Simulation summary

According to r2SCAN, zinc aluminum vanadium oxide (ZnAlVO₅) [Pnnm] has a density of 3.77 g/cm³, an energy above competing phases of 85 meV/atom and a cohesive energy of 5.49 eV/atom. At the r2SCAN level, lutetium rhodium oxide (Lu₆Rh₈O₂₁) [C2/c] shows a density of 8.94 g/cm³, a cohesive energy of 5.80 eV/atom and a states at Fermi level of 0.066 per eV per atom. At the r2SCAN+rVV10 level, platinum tin sulfide (PtSnS₄) [P3̄m1] shows a density of 5.84 g/cm³, an energy above competing phases of 33 meV/atom and a cohesive energy of 4.09 eV/atom. According to r2SCAN, Ba16LaCu7NpTe7O48 [Cmmm] has a density of 6.83 g/cm³, an energy above competing phases of 29 meV/atom, a cohesive energy of 4.92 eV/atom and a states at Fermi level of 0.06 per eV per atom. According to r2SCAN+rVV10, stannite SnZnAg₂Te₄ has a density of 5.97 g/cm³, an energy above competing phases of 35 meV/atom, a cohesive energy of 2.88 eV/atom and a states at Fermi level of 0.01 per eV per atom. According to r2SCAN, strontium lanthanum oxide (SrLa₂O₄) [Pnma] has a density of 6.11 g/cm³, an energy above competing phases of 43 meV/atom and a cohesive energy of 6.44 eV/atom. According to r2SCAN, ZnLi₂GeS₄ [Pmn2₁] has a density of 2.92 g/cm³, an energy above competing phases of 9 meV/atom and a cohesive energy of 3.57 eV/atom. Experimentally, ZnLi2GeS4 (α, orthorhombic) has a density of 2.922 g/cm³ (X-ray density). According to r2SCAN, calcium peroxide [I4/mmm] has a density of 3.33 g/cm³, an energy above competing phases of 80 meV/atom and a cohesive energy of 4.67 eV/atom. As measured, it has a density of 3.23 g/cm³.